Simulation summary

| Formula | Symmetry | Method | Magnetization M [μB per atom] |
|---|---|---|---|
| Cs2KGaP2 | Ibam | DFT-r2SCAN | 0.00 |
| GaAl2BC | P6_3/mmc | DFT-r2SCAN | 0.00 |
| Cs2Pd3Se4 | R-3m | DFT-r2SCAN | 0.00 |
| Mn3SnSe5 | C222_1 | r²SCAN+rVV10 | 0.00 |
| LuHfRh2 | Fm-3m | DFT-PBE | 0.00 |
| SrRuSiO5 | C2/c | DFT-r2SCAN | 0.00 |
| TaO2Br2 | P-1 | r²SCAN+rVV10 | 0.00 |
| ScBe3B2 | P6/mmm | DFT-r2SCAN | 0.00 |
| Sr2NiIrO6 | R-3 | r²SCAN+U | 0.00 |
| SrCrHO2 | Pmma | DFT-r2SCAN | 0.00 |
| Mn2NCl | Pna2_1 | r²SCAN+rVV10 | 0.00 |
| GdPd | Pm-3m | DFT-r2SCAN | 0.00 |